Computed values

We ran GGA-PBEsol on C-site B in Na2CO3 in #12 (12.5% B doping) and found that its net spin magnetisation per cell is 0.999 Bohr magnetons and its maximum spin magnetic moment on a single atom is 0.178 Bohr magnetons. When a (1 0 0)-oriented surface of SmPd2Ga2 in #139 (4.1-Å-thick slab) is calculated with DFT-LDA, the surface energy is 1.35 J m-2. When a (1 0 0)-oriented surface of Ge2Si5C in #82 (7.9-Å-thick slab) is calculated with PET-OMat-S (machine-learned potential), the surface energy is 1.34 J m-2. We ran HSE06@PBE on the (11-20) surface of wurtzite MgSe in P63mc (10.6 Å film) and found that its EA is 3.09 eV. We ran r²SCAN on S-site P (site 3 of 3) in Sn2S3Se in #44 (1 out of 12) and found that its substitution energy is 2.18 eV. When In6P3Sb2As in #8 is calculated with GGA-PBEsol, the a-axis lattice constant is 7.496 Å, the b lattice parameter is 12.99 Å, the c lattice constant is 7.521 Å, the volumetric mass density is 5.289 g cm⁻³, the mean distance to the closest neighbouring atom is 2.602 Å and the As–neighbour distance averaged over the 4 closest atoms is 2.619 Å. When BaSrTi2O6 in #225 is calculated with GGA-PBEsol (remark: doubtful: it includes the strain energy of another functional's geometry), the enthalpy of mixing ΔH_mix from the I4/mcm end members SrTiO3 and BaTiO3 is 8.211 meV atom⁻¹. When a neutral missing B atom (site 6 of 6) in B2NP in #8 (vs. pure elements, 24 atoms/cell) is calculated with PET-OMat-S (machine-learned potential), the defect formation enthalpy ΔHf is 2.64 eV. We ran DFT-LDA on a (1 1 0)-oriented surface of C11b Cr2Al (8.4-Å-thick slab) (remark: doubtful) and found that its density of electronic states g(E) within roughly 0.2 eV on either side of the Fermi level is 0.793 states/eV per atom. When the (100) surface of WP2 in C2/m (14.9 Å film) is calculated with optB88-vdW, the vacuum work function is 4.90 eV. When CdSnTe3 in #160 is calculated with r²SCAN, the density of electronic states g(E) within roughly 0.4 eV on either side of the Fermi level is 0.542 states/eV per atom. When a (11-20)-oriented surface of Ga2CS in #160 (3.5-Å-thick slab) is calculated with HSE06@PBE, the VBM depth below vacuum is 5.96 eV.